First-principles data

Compound, Space group, Functional, Mixing energy relative to AlN and AlP in the Fm-3m structure [meV per atom]
Al2PN, P4/mmm, RPA@r²SCAN, 629.9